Computed values

Q: What does r²SCAN give for P at the Σ5 (310)[001] symmetric tilt grain boundary in bcc Mo (one solute atom per 0.78 nm²) (remark: not checked against measurements)?
A: The free surface segregation energy E_seg (bulk Mo substitutional reference, most stable site on either fracture surface, exothermic negative) is -3.30 eV.